Sn2Si2CGe3 (space group Amm2), uniaxially strained by -3% along [001] by hybrid DFT (HSE06) -> volume 21 Å³/atom
SnCoGe (space group F-43m) by PET-OMat-S (machine-learned potential) -> volume 17 Å³/atom
Cd4Mg3Se2Te5 (space group R3m) by DFT-PBEsol -> volume 32 Å³/atom
NaAgFeBr4 (space group P2/m) by optB88-vdW -> volume 27 Å³/atom
Sc4Ru3In (space group P4/mmm) by DFT (LDA) -> volume 17 Å³/atom
CsCd4P2As (space group P4/mmm) by r2SCANh -> volume 27 Å³/atom
Li4Ge4As3P (space group R3m) by hybrid DFT (HSE06) -> volume 20 Å³/atom
Y3InN (space group Pm-3m) by DFT-PBEsol -> volume 22 Å³/atom